Simulation summary

missing O atom with H added, near the boundary of amorphous La2O3 on amorphous HfO2, 0.5 Å into the a-HfO2 from interface 1 by HISS (remark: one site in one model; a lower structure may be missing; the passivant doesn't stay bonded at the defect; includes a wider rearrangement of the stack; not checked against measurements) → binding energy (positive if bound) relative to a free H atom (charge +2 before and after) 1.63 eV, binding energy (positive if bound) relative to a free H atom (Fermi level at the VBM of amorphous La2O3) 5.93 eV, binding energy (positive if bound) relative to a free H atom (Fermi level at mid-gap of amorphous La2O3) 3.25 eV
Si dangling bond (backed by two C and one O) with added H near the interface of SiO2 on 3C-SiC(001), 0.8 Å into the 3C-SiC from interface 2 by r²SCAN (remark: one site in one model; a lower structure may be missing; the same calculation in HSE06 missed its lab check) → binding energy (positive if bound) relative to a free H atom (charge 0 before and after) 3.39 eV, binding energy (positive if bound) relative to a free H atom (Fermi level at the VBM of 3C-SiC) 1.96 eV, binding energy (positive if bound) relative to a free H atom (Fermi level at mid-gap of 3C-SiC) 2.82 eV, binding energy (positive if bound) relative to a free H atom (Fermi level at the CBM of 3C-SiC) 3.39 eV